At the r2SCAN+rVV10 level, the reaction aniline → NHPh* + H* (by N-H scission, opening one of the surface's Si-O bonds) on methylated a-SiO2 (SiOCH model) with 2.8 Si-CH3 and 1.4 OH per nm² (cell footprint 1.45 nm²) (remark: one patch of a glass that a learned potential made; the slab may have a lower form) shows a H-O distance at the transition state (a bond that the reaction forms) of 1.08 Å, a N-Si distance at the transition state (a bond that the reaction forms) of 1.84 Å, a N-H distance at the transition state (a bond that the reaction breaks) of 1.48 Å, a O-Si distance at the transition state (a bond that the reaction breaks) of 1.95 Å, a lower bound on the transition state's imaginary frequency of 434 cm-1 and a zero-point correction to the transition-state energy (relative to the separated reactants) of -0.05 eV.